Simulation summary

We ran RPBE on r2SCAN geometries on K impurity in Re (P6₃/mmc, #194) (remark: the same calculation in r2SCAN missed its lab check on differences between solutes; may not be converged with the cell's size; this route is in doubt) and found that its activation energy for vacancy-mediated diffusion at equilibrium, referenced to the most stable site is 3.56 eV.